Simulation summary

Ga segregated at the Σ3 (111)[1-10] symmetric tilt grain boundary in fcc Cu, Γ = 1/0.66 atoms/nm²
functional: RPBE
remark: only its sign in r2SCAN was checked against measurements
Rice-Wang change in the work of separation per solute atom (negative if embrittling) (solute at its most stable site on either fracture surface): -0.39 eV